DFT results

HF-modified GaN(0001) (1.0 HF adsorbed per nm², top Ga initially 75% OH-capped and 25% H<sub>2</sub>O-capped), removal of one surface atom as NH3(g), 1.05 nm² slab cell / r2SCAN+rVV10 (remark: not checked against measurements; an upper bound; the polar slab has an unscreened field; the starting surface has a lower form) / lowest-energy removal cost among the sites examined, any ligands taken off the surface: 1.54 eV
Si<sub>0.5</sub>Ge<sub>0.5</sub>(100)-(2×1) with one H per dimer atom, at an adsorbed HF amount of 3.3 nm⁻², removal of one surface atom as SiF3(g), 1.23 nm² slab cell / HSE06//r2SCAN+rVV10 (remark: not checked against measurements; a rebuilt layer, which a real surface needn't reach; an upper bound; one random arrangement of the alloy) / lowest-energy removal cost among the sites examined, any ligands taken off the surface: 2.85 eV
rearranged model of OH-containing a-SiO<sub>2</sub> with HF adsorbed at an areal density of 5.5 nm⁻², removal of one surface atom as H2O(g), 1.45 nm² slab cell / HSE06//r2SCAN+rVV10 (remark: not checked against measurements; a rebuilt layer, which a real surface needn't reach; an upper bound; one patch of a glass that a learned potential made) / lowest-energy removal cost among the sites examined, any ligands taken off the surface: 0.36 eV
TiN(100), bare before modification, with each of 8.4 N per nm² replaced by 2 O, removal of one surface atom as TiO2(g), 0.71 nm² slab cell / RPBE//r2SCAN+rVV10 (remark: not checked against measurements; a rebuilt layer, which a real surface needn't reach; an upper bound) / lowest-energy removal cost among the sites examined, any ligands taken off the surface: 7.16 eV
hydroxylated monoclinic HfO<sub>2</sub> (001) surface with 7.6 bridging OH/nm², after uptake of 5.7 HF/nm², removal of one surface atom as H2O(g), 1.05 nm² slab cell / RPBE//r2SCAN+rVV10 (remark: not checked against measurements; a rebuilt layer, which a real surface needn't reach; an upper bound) / lowest-energy removal cost among the sites examined, any ligands taken off the surface: 0.08 eV
initially bare Pt(111), after adsorbing 7.5 I per nm², removal of one surface atom as PtI2(g), 0.80 nm² cell / RPBE//r2SCAN+rVV10 (remark: not checked against measurements; a rebuilt layer, which a real surface needn't reach; an upper bound) / lowest-energy removal cost among the sites examined, any ligands taken off the surface: 1.54 eV
H adsorbed on clean Si(100)-p(2×2) with tilted dimers, 5.1 atoms/nm², removal of one surface atom as SiH2(g), 1.18 nm² slab cell / RPBE//r2SCAN+rVV10 (remark: not checked against measurements; an upper bound) / lowest-energy removal cost among the sites examined, any ligands taken off the surface: 5.50 eV
Ge(100)-p(2×2) + 3.1 HCl/nm², adsorbed on the bare buckled-dimer surface, removal of one surface atom as GeCl2(g), 1.28 nm² slab cell / rev-vdW-DF2//r2SCAN+rVV10 (remark: not checked against measurements; an upper bound; its electronic state is in doubt) / lowest-energy removal cost among the sites examined, any ligands taken off the surface: 3.63 eV
MgO(111) (hydroxylated, initial bridging OH: 13.1 nm⁻², HF adsorbed: 8.7 nm⁻²), removal of one surface atom as H2O(g), 0.92 nm² slab cell / HSE06//r2SCAN+rVV10 (remark: not checked against measurements; a rebuilt layer, which a real surface needn't reach; an upper bound) / lowest-energy removal cost among the sites examined, any ligands taken off the surface: 0.84 eV
initially bare α-Al2O3(0001), after adsorbing 10.2 HF per nm², removal of one surface atom as H2O(g), 1.37 nm² cell / RPBE//r2SCAN+rVV10 (remark: not checked against measurements; a rebuilt layer, which a real surface needn't reach; an upper bound) / lowest-energy removal cost among the sites examined, any ligands taken off the surface: 0.65 eV
bare Ag(111) following chlorine adsorption, 20.8 × 10¹⁴ cm⁻² Cl added, removal of one surface atom as AgCl(g), 0.86 nm² slab cell / rev-vdW-DF2//r2SCAN+rVV10 (remark: not checked against measurements; a rebuilt layer, which a real surface needn't reach; an upper bound) / lowest-energy removal cost among the sites examined, any ligands taken off the surface: 1.98 eV
bare Au(100) following bromine adsorption, 11.9 × 10¹⁴ cm⁻² Br added, removal of one surface atom as AuBr2(g), 1.34 nm² slab cell / r2SCAN+rVV10 (remark: not checked against measurements; a rebuilt layer, which a real surface needn't reach; an upper bound) / lowest-energy removal cost among the sites examined, any ligands taken off the surface: 2.44 eV
AlN(10-10), with one OH on each top Al and one H on each top N, after adsorbing 1.1 HCl per nm², removal of one surface atom as NH3(g), 0.93 nm² slab cell / r2SCAN+rVV10 (remark: not checked against measurements; an upper bound; the starting surface has a lower form) / lowest-energy removal cost among the sites examined, any ligands taken off the surface: -0.30 eV
TiO<sub>2</sub>(110) (rutile, initially clean) following 1:2 O-to-F exchange of 1.7 O/nm², removal of one surface atom as TiF4(g), 1.15 nm² slab cell / r2SCAN+rVV10 (remark: not checked against measurements; a rebuilt layer, which a real surface needn't reach; an upper bound; sensitive to the slab's thickness) / lowest-energy removal cost among the sites examined, any ligands taken off the surface: 6.60 eV
initially bare amorphous InGaZnO<sub>4</sub> surface at an adsorbed HCl coverage of 6.0 nm⁻², removal of one surface atom as H2O(g), 1.16 nm² slab cell / RPBE//r2SCAN+rVV10 (remark: not checked against measurements; a rebuilt layer, which a real surface needn't reach; an upper bound; one patch of a glass that a learned potential made) / lowest-energy removal cost among the sites examined, any ligands taken off the surface: 0.30 eV
rearranged form of hydroxylated hexagonal La2O3(0001), with OH, after adsorbing 0.8 HCl per nm², removal of one surface atom as H2O(g), 1.20 nm² cell / rev-vdW-DF2//r2SCAN+rVV10 (remark: not checked against measurements; an upper bound) / lowest-energy removal cost among the sites examined, any ligands taken off the surface: 1.39 eV
bare W(110) following fluorine adsorption, 3.5 × 10¹⁴ cm⁻² F added, removal of one surface atom as W(g), 0.85 nm² slab cell / r2SCAN+rVV10 (remark: not checked against measurements; an upper bound) / lowest-energy removal cost among the sites examined, any ligands taken off the surface: 9.27 eV
clean InP(110) surface after uptake of 10.9 H atoms/nm², removal of one surface atom as InH3(g), 1.47 nm² slab cell / HSE06//r2SCAN+rVV10 (remark: not checked against measurements; a rebuilt layer, which a real surface needn't reach; an upper bound) / lowest-energy removal cost among the sites examined, any ligands taken off the surface: 3.00 eV
4H-SiC(0001), with one H on each top Si atom, after replacing 12.2 H per nm² by F, removal of one surface atom as SiF4(g), 0.98 nm² cell / rev-vdW-DF2//r2SCAN+rVV10 (remark: not checked against measurements; a rebuilt layer, which a real surface needn't reach; an upper bound; on the hexagonally stacked one of this polytype's two terraces) / lowest-energy removal cost among the sites examined, any ligands taken off the surface: 8.74 eV
initially bare Al(100), after adsorbing 18.9 O per nm², removal of one surface atom as AlO(g), 1.27 nm² cell / r2SCAN+rVV10 (remark: not checked against measurements; a rebuilt layer, which a real surface needn't reach; an upper bound) / lowest-energy removal cost among the sites examined, any ligands taken off the surface: 6.81 eV
(0001)-oriented β-phase Si<sub>3</sub>N<sub>4</sub> with surface densities of 6.0 F/nm² and 6.0 NH/nm², onto which 4.0 HF/nm² have then adsorbed, removal of one surface atom as NH3(g), 1.50 nm² slab cell / RPBE//r2SCAN+rVV10 (remark: not checked against measurements; a rebuilt layer, which a real surface needn't reach; an upper bound) / lowest-energy removal cost among the sites examined, any ligands taken off the surface: 1.09 eV
bare Mo(100) following chlorine adsorption, 20.2 × 10¹⁴ cm⁻² Cl added, removal of one surface atom as MoCl(g), 0.79 nm² slab cell / rev-vdW-DF2//r2SCAN+rVV10 (remark: not checked against measurements; a rebuilt layer, which a real surface needn't reach; an upper bound; its electronic state is in doubt) / lowest-energy removal cost among the sites examined, any ligands taken off the surface: 5.07 eV
bare Ru(0001) following sulfur adsorption, 11.9 × 10¹⁴ cm⁻² S added, removal of one surface atom as Ru(g), 0.76 nm² slab cell / RPBE//r2SCAN+rVV10 (remark: not checked against measurements; a rebuilt layer, which a real surface needn't reach; an upper bound) / lowest-energy removal cost among the sites examined, any ligands taken off the surface: 6.48 eV
fluorinated wurtzite ZnO(0001) surface with 5.6 bridging F atoms per nm², following uptake of 7.4 HF molecules per nm², removal of one surface atom as ZnF2(g), 1.08 nm² slab cell / HSE06//r2SCAN+rVV10 (remark: not checked against measurements; a rebuilt layer, which a real surface needn't reach; an upper bound; the polar slab has an unscreened field) / lowest-energy removal cost among the sites examined, any ligands taken off the surface: 2.63 eV